[DFT (r2SCAN)] antifluorite magnesium silicide, (111)-oriented surface: ionisation energy = 3.36 eV